DFT results

At the DFT-PBEsol level, NbTi2MoN4 in P4/mmm shows a density of states within about 0.2 eV of the Fermi level of 0.533 states/eV per atom.

According to DFT-PBE, magnesium orthogermanate (Mg2GeO4) in No. 164 ((0001)-plane biaxial strain: +1%) has a mean electron effective mass of 0.37 electron masses.

According to DFT-r2SCAN, ReAg in Pm-3m has a volume of 16 Å³ per atom.

At the MACE-MPA-0 (machine-learned potential) level, Nb2W5 in No. 12 (-1.5% biaxial strain parallel to (010), zero out-of-plane strain) shows an energy relative to the unstrained cell of 18.21 meV/atom and a mean in-plane stress, positive in tension of -12.33 GPa.

At the PET-OMat-S (machine-learned potential) level, LaGa2 in No. 191 ((0001)-plane biaxial strain: -0.75%) (remark: without LO-TO splitting) shows a highest zone-center phonon frequency of 241 cm⁻¹.

According to AM05, Sr2HfFeO6 in No. 225 ((001)-plane biaxial strain: +1.6%) has a net magnetic moment of 0.2 μB per atom.

According to DFT-PBE, TiWNi4 in No. 12 (+2% biaxial strain parallel to (010), zero out-of-plane strain) has a mean distance to the nearest neighbour of 2.592 Å, a shortest distance from W to its first shell of neighbours of 2.606 Å and a longest distance from W to its first shell of neighbours of 2.749 Å.

At the DFT-PBEsol level, HfTiSi2 in No. 31 (uniaxially strained by -1% along [100]) shows a density of states within about 0.2 eV of the Fermi level of 0.278 states/eV per atom, an energy relative to the unstrained cell of 1.142 meV/atom and a uniaxial stress, positive in tension of -2.100 GPa.

At the PET-OMat-S (machine-learned potential) level, LaBi2FeO6 in R3 (at 20 GPa) shows a volume of 13 Å³ per atom.

At the MACE-MPA-0 (machine-learned potential) level, AlGa7PAs7 in Cm shows a lowest optical phonon at the zone centre (negative if imaginary) of 51.21 cm⁻¹.

At the TPSS level, NbW2MoSe8 in No. 44 (pressure: 4.5 GPa) shows a computed band gap of 0.0 eV.

At the PBE+D3(BJ) level, ZrI4 in P2/c (+2.4% uniaxial strain along [100]) shows a volume of 40 Å³ per atom.